When ZnGeAs<sub>2</sub> (space group R3m) is calculated with DFT-PBE, the formation energy from the elements is -0.1 eV/atom. When ZnGeAs2 (I-42d) is measured, the formation enthalpy is -73.2 kJ/mol, or -0.19 eV/atom. We ran DFT-PBE on cubic BaZrO<sub>3</sub> ((001)-plane biaxial strain: -3%) and found that its volumetric mass density is 6.307 g/cm3, its avg. NN distance r<sub>NN</sub> is 2.245 Å, its minimum first-shell distance around Ba is 2.905 Å, its distance from barium to the furthest atom in its first coordination sphere is 2.978 Å and its lattice strain Δd/d<sub>0</sub> of the (001) planes is 1.814 %. In experiments on unstrained BaZrO3 (cubic, Pm-3m), the density is 6.26 g/cm³ (theoretical density).